Calculated properties

## MoSe2(0001) [P63/mmc]/BeTe(110) [F-43m] heterointerface
r2SCAN+rVV10 with HSE06 band edges results
valence-band offset (MoSe2 minus BeTe): 0.16 eV
conduction-band offset (MoSe2 minus BeTe): -0.82 eV

## MoSi2(001) [I4/mmm] on an YScO3(001) [Pnma] substrate
r2SCAN+rVV10 results
remark: this method failed a lab check: work of separation
separation work: 2.36 J m-2

## CaF2(110) [Fm-3m] on a ZnS(110) [F-43m] substrate
r2SCAN+rVV10 results
separation work: 0.79 J m-2
closest atomic contact across the interface: 2.08 angstrom
interface dipole potential: -2.34 eV

## Al2Ge2O7(11-1) [C2/c] on a CsAu(110) [Pm-3m] substrate
r2SCAN+rVV10 results
separation work: 0.46 J m-2
closest atomic contact across the interface: 2.42 angstrom
interface dipole potential: 1.58 eV